Calculations on the aqueous H2O2 etch step on an oxidized Ta nitride surface (cluster TaO(OH)2-NHTaO(OH)2, Ta-N bond broken, O-O bond kept) (3 extra explicit H2O, [etchant] = 1 M, incoming ligand coordinates to the metal first) with ωB97M-V/SMD//B3LYP-D4 (remark: this method missed its lab check; rough, as its top isn't a saddle; the metal has fewer neighbors than in many solids, so may react far more easily than its film; the metal may hold too few waters; ωB97M-V's barriers on metals are below measured ones; forms with a further bridge, which can be much lower, were left out) yield an in vacuo electronic energy contribution to the free energy of activation at 25 °C of 10.3 kJ/mol, a continuum solvation contribution to the Gibbs energy of activation at 25 °C of 28.6 kJ/mol, a zero-point component ΔE_ZPE of the Gibbs activation energy at 25 °C of -7.9 kJ/mol, a thermal enthalpy contribution to ΔG‡ at 25 °C of -0.7 kJ/mol and a −TΔ‡S (25 °C) of 1.0 kJ/mol.
Calculations on the aqueous cleavage of the Zn-O bond of Zn(OH)(H2O)2-OGa(OH)2(H2O) (a cluster model of an oxide of In, Ga, Zn or Sn, such as IGZO or ITO) by H2O2 (keeping its O-O bond) (3 extra explicit H2O, [etchant] = 1 M, incoming ligand coordinates to the metal first) with ωB97M-V/SMD//B3LYP-D4 (remark: this method missed its lab check; the metal has fewer neighbors than in many solids, so may react far more easily than its film; the metal may hold too few waters; ωB97M-V's barriers on metals are below measured ones; forms with a further bridge, which can be much lower, were left out) yield an in vacuo electronic energy contribution to the free energy of activation at 25 °C of 28.0 kJ/mol, a continuum solvation contribution to the Gibbs energy of activation at 25 °C of -3.1 kJ/mol, a zero-point component ΔE_ZPE of the Gibbs activation energy at 25 °C of -5.0 kJ/mol, a thermal enthalpy contribution to ΔG‡ at 25 °C of -1.5 kJ/mol and a −TΔ‡S (25 °C) of 1.8 kJ/mol.
With ωB97M-V/SMD//B3LYP-D4, we obtain for the aqueous cleavage of the Si-H bond of Si(OSiH3)3-H (a cluster model of silicon's native oxide) by H2F3⁻ (3 further explicit waters, etchant at 1 mol/L, associative path) (remark: this method missed its lab check; B3LYP-D4 and ωB97M-V disagree, so the saddle may be misplaced) an in vacuo electronic energy contribution to the free energy of activation at 25 °C of -9.7 kJ/mol, a continuum solvation contribution to the Gibbs energy of activation at 25 °C of 4.7 kJ/mol, a zero-point component ΔE_ZPE of the Gibbs activation energy at 25 °C of 9.6 kJ/mol, a thermal enthalpy contribution to ΔG‡ at 25 °C of -7.0 kJ/mol and a −TΔ‡S (25 °C) of 79.0 kJ/mol.
Calculations on the wet chemical oxidation of the Ga-As bond in GaAs (cluster model Ga(OH)2(H2O)-AsH2) by aqueous H2O2 (extra explicit H2O: 2, etchant: 1 mol/L, reaction type: multistep oxidation) with ωB97M-V/SMD//B3LYP-D4 (remark: this method missed its lab check; B3LYP-D4 and ωB97M-V disagree, so the saddle may be misplaced; probably too high, as this functional overestimates saddles with a long O-O bond; the metal has fewer neighbors than in many solids, so may react far more easily than its film; the metal may hold too few waters; ωB97M-V's barriers on metals are below measured ones) yield an in vacuo electronic energy contribution to the free energy of activation at 25 °C of -5.5 kJ/mol, a continuum solvation contribution to the Gibbs energy of activation at 25 °C of 62.6 kJ/mol, a zero-point component ΔE_ZPE of the Gibbs activation energy at 25 °C of -0.9 kJ/mol, a thermal enthalpy contribution to ΔG‡ at 25 °C of -1.7 kJ/mol and a −TΔ‡S (25 °C) of 55.7 kJ/mol.
With ωB97M-V/SMD//B3LYP-D4, we obtain for Si–Si bond cleavage in the SiGe cluster model SiH2(OH)-Si(GeH3)3 by OH⁻ in aqueous solution (3 additional explicit H₂O, etchant at 1 mol L⁻¹, associative reaction path) (remark: this method missed its lab check) an in vacuo electronic energy contribution to the free energy of activation at 25 °C of 29.6 kJ/mol, a continuum solvation contribution to the Gibbs energy of activation at 25 °C of 15.8 kJ/mol, a zero-point component ΔE_ZPE of the Gibbs activation energy at 25 °C of -1.2 kJ/mol, a thermal enthalpy contribution to ΔG‡ at 25 °C of -4.0 kJ/mol and a −TΔ‡S (25 °C) of 10.4 kJ/mol.
With ωB97M-V/SMD//B3LYP-D4, we obtain for the aqueous oxidation of the Si-Si bond of SiH2(OH)-SiH2PH2 (a cluster model of phosphorus-doped silicon) by peracetic acid (extra explicit H2O: 3, etchant: 1 mol/L, reaction type: multistep oxidation) (remark: this method missed its lab check) an in vacuo electronic energy contribution to the free energy of activation at 25 °C of 15.8 kJ/mol, a continuum solvation contribution to the Gibbs energy of activation at 25 °C of 1.2 kJ/mol, a zero-point component ΔE_ZPE of the Gibbs activation energy at 25 °C of 7.7 kJ/mol, a thermal enthalpy contribution to ΔG‡ at 25 °C of -4.1 kJ/mol and a −TΔ‡S (25 °C) of 63.0 kJ/mol.
With ωB97M-V/SMD//B3LYP-D4, we obtain for the aqueous cleavage of the Sn-O bond of Sn(CH3)(OH)2-OSn(OH)2CH3 (a cluster model of a tin-oxo resist) by water (helped by NH3) (3 additional explicit water molecules, 1 M etchant, hydrolysis) (remark: this method missed its lab check; rough, as its top isn't a saddle; the metal has fewer neighbors than in many solids, so may react far more easily than its film; the metal may hold too few waters; ωB97M-V's barriers on metals are below measured ones; forms with a further bridge, which can be much lower, were left out) an in vacuo electronic energy contribution to the free energy of activation at 25 °C of 36.6 kJ/mol, a continuum solvation contribution to the Gibbs energy of activation at 25 °C of -5.7 kJ/mol, a zero-point component ΔE_ZPE of the Gibbs activation energy at 25 °C of -6.2 kJ/mol, a thermal enthalpy contribution to ΔG‡ at 25 °C of 0.1 kJ/mol and a −TΔ‡S (25 °C) of 0.6 kJ/mol.
Calculations on the aqueous cleavage of the Sb-O bond of Sb(OH)2-OSb(OH)2 (a cluster model of the native oxide of a III-V compound of Sb) by HF with H3O⁺ (extra explicit H2O: 3, etchant: 1 mol/L, preassociated, mechanism: associative) with ωB97M-V/SMD//B3LYP-D4 (remark: this method missed its lab check; rough, as its top isn't a saddle) yield an in vacuo electronic energy contribution to the free energy of activation at 25 °C of -35.7 kJ/mol, a continuum solvation contribution to the Gibbs energy of activation at 25 °C of -13.2 kJ/mol, a zero-point component ΔE_ZPE of the Gibbs activation energy at 25 °C of 12.8 kJ/mol, a thermal enthalpy contribution to ΔG‡ at 25 °C of 2.2 kJ/mol and a −TΔ‡S (25 °C) of 52.1 kJ/mol.
With ωB97M-V/SMD//B3LYP-D4, we obtain for water-induced Si–O bond scission in aqueous Si(OSiH3)3-OH (a molecular model of SiO2) (associative pathway in pure water, 3 extra explicit H2O) (remark: this method missed its lab check) an in vacuo electronic energy contribution to the free energy of activation at 25 °C of 6.2 kJ/mol, a continuum solvation contribution to the Gibbs energy of activation at 25 °C of 7.6 kJ/mol, a zero-point component ΔE_ZPE of the Gibbs activation energy at 25 °C of 14.4 kJ/mol, a thermal enthalpy contribution to ΔG‡ at 25 °C of -6.7 kJ/mol and a −TΔ‡S (25 °C) of 60.2 kJ/mol.
With ωB97M-V/SMD//B3LYP-D4, we obtain for the aqueous cleavage of the Si-O bond of SiF3-OSO2OH (a cluster model of SiO2 in sulfuric acid) by HF with H3O⁺ (extra explicit H2O: 3, etchant: 1 mol/L, preassociated, mechanism: associative) (remark: this method missed its lab check) an in vacuo electronic energy contribution to the free energy of activation at 25 °C of 86.0 kJ/mol, a continuum solvation contribution to the Gibbs energy of activation at 25 °C of -68.8 kJ/mol, a zero-point component ΔE_ZPE of the Gibbs activation energy at 25 °C of -4.9 kJ/mol, a thermal enthalpy contribution to ΔG‡ at 25 °C of -3.0 kJ/mol and a −TΔ‡S (25 °C) of 7.1 kJ/mol.
With ωB97M-V/SMD//B3LYP-D4, we obtain for the H2PO4⁻-assisted reaction Si(OH)2F-OSi(OH)3 + H2O (aq, Si-O cleavage, SiO2 cluster model) (3 additional explicit H₂O, etchant at 1 mol L⁻¹, associative reaction path) (remark: this method missed its lab check) an in vacuo electronic energy contribution to the free energy of activation at 25 °C of 103.9 kJ/mol, a continuum solvation contribution to the Gibbs energy of activation at 25 °C of -47.6 kJ/mol, a zero-point component ΔE_ZPE of the Gibbs activation energy at 25 °C of -2.9 kJ/mol, a thermal enthalpy contribution to ΔG‡ at 25 °C of -4.9 kJ/mol and a −TΔ‡S (25 °C) of 11.7 kJ/mol.
Calculations on the aqueous cleavage of the Si-O bond of SiF-O at a corner of the cage Si4O6, whose other corners bear H (a cluster model of SiO2) by HF (3 additional explicit H₂O, etchant at 1 mol L⁻¹, associative reaction path) with ωB97M-V/SMD//B3LYP-D4 (remark: this method missed its lab check) yield an in vacuo electronic energy contribution to the free energy of activation at 25 °C of 10.1 kJ/mol, a continuum solvation contribution to the Gibbs energy of activation at 25 °C of -20.7 kJ/mol, a zero-point component ΔE_ZPE of the Gibbs activation energy at 25 °C of -0.4 kJ/mol, a thermal enthalpy contribution to ΔG‡ at 25 °C of 2.8 kJ/mol and a −TΔ‡S (25 °C) of 45.9 kJ/mol.